Calculated properties

trigonal In2Ga3AlN6 [P3m1] by sX-LDA => calculated band gap 1.41 eV
rhombohedral Al2CO [R-3m], +1% biaxial strain in the (11-20) plane by vdW-DF => calculated band gap 0.56 eV
monoclinic MgHg2Te3 [Cm] by LAK => calculated band gap 0.61 eV
hexagonal TiBiS2 [P-6m2], +5.4% shear strain between [11-20] and [0001] by SCAN => calculated band gap 0.00 eV
GaAs [P42/mnm] by r²SCAN => calculated band gap 1.00 eV; vs observed: GaAs (phase not stated): band gap 1.42 eV (approximate, undoped)
cubic PdSn2 [Fm-3m], +3% uniaxial strain along [001], other dimensions held by PBEsol+DMFT => calculated band gap 0.00 eV; vs observed: unstrained PdSn2 (phase not stated): band gap 0 eV (a metal, no gap)
orthorhombic CaYIr2Ga [Imm2] by HSE06 => calculated band gap 0.00 eV
monoclinic Pb4Zn2S3Se3 [C2/m], on the lattice of Pb4Sn2S3Se3 by HSE12s+SOC => calculated band gap 0.80 eV